DFT results

Formula	Space group	Case	Functional	Remark	Result
Ti8CN4	R-3m	(01-12) facet, terminated by Ti4CN2 over Ti4N2 and, on the other side, terminated by Ti4N2 over Ti4CN2	r2SCAN	-	averaged surface energy E_surf 1.89 J m-2; mean tensile surface stress τ (in-plane average) 3.0 N/m
ferroelectric orthorhombic hafnium oxide	-	defect pair of an yttrium-for-hafnium substitution and a silicon-for-hafnium substitution	HSE06	the host may rearrange around Si_Hf–Y_Hf(+1)	μ_spin(q = +1) 2 μ_B